According to PBEsol, a neutral Mn interstitial in MnGaGe (I4/mmm) (30-atom cell, from the pure elements) has a defect formation energy of 0.79 eV.

According to r2SCAN, Sb_{Mo} in WMoS2Te2 (R3m, No. 160) (1 in every 4 substituted) (remark: doubtful: the moment doesn't fit the electron count, so bands are partly filled on this k-mesh) has a M_tot per cell of 0.778 μB and a maximum site-projected spin moment of 0.088 μB.

According to HSE06, Sb_{Cu}^0 in Cs5CuSb2 (R-3m, No. 166) (pure-element reservoirs, 32-atom supercell) has a defect formation energy of -0.14 eV.

According to optB86b-vdW, a (110)-oriented surface of IrNiGe2 (Pmc21, No. 26) (9.1 Å thick film) has a work function Φ of 4.69 eV.

According to HSE06, a (10-10)-oriented surface of La2Pd3Zn6 (P-62m, No. 189) (6.6 Å thick film) has an electronic density of states near the Fermi level (within about 0.2 eV) of 0.472 states/eV per atom.

At the LDA level, Sb_{Hf} in B1 HfC (1 in every 16 substituted) shows an electronic density of states near the Fermi level (within about 0.4 eV) of 0.181 states/eV per atom.

At the PBEsol level, Hg_{Eu}^0 in EuHg (Pm-3m, No. 221) (supercell size: 32 atoms) shows an average nearest-neighbor outward relaxation at the defect site of 0.032 angstrom and a maximum displacement of a host atom from its unrelaxed position of 0.111 angstrom.

According to HSE12s, a (11-20)-oriented surface of Ru2Co2NiAl5 (R-3m, No. 166) (6.1 Å thick film) has an electronic density of states near the Fermi level (within about 0.2 eV) of 0.274 states/eV per atom.